First-principles data

Y4Bi2PTe (No. 10) was studied in r²SCAN+rVV10, where its average imaginary part of the interband relative permittivity (800–2500 nm) equals 4.8.

Within DFT-r2SCAN, Ca3NiAl3Ge2 (No. 189) is found to have an average imaginary part of the interband relative permittivity (800–2500 nm) of 20.

Within DFT-r2SCAN, YNi2Al3 (No. 63) is found to have an average imaginary part of the interband relative permittivity (800–2500 nm) of 30.

Y2Ir12P7 (P-3) was studied in DFT-r2SCAN, where its average imaginary part of the interband relative permittivity (800–2500 nm) equals 23.

Ti3NbGa2C2 (P3m1) was studied in DFT-r2SCAN, where its average imaginary part of the interband relative permittivity (800–2500 nm) equals 29.

Within r²SCAN+rVV10, Zr2SbSe6 (No. 12) is found to have an average imaginary part of the interband relative permittivity (800–2500 nm) of 6.7.

Ta2MnFeIr2Zn2 (No. 115) was studied in DFT-r2SCAN, where its average imaginary part of the interband relative permittivity (800–2500 nm) equals 32.

Within DFT-r2SCAN, BaRu2In9 (P6/mmm) is found to have an average imaginary part of the interband relative permittivity (800–2500 nm) of 22.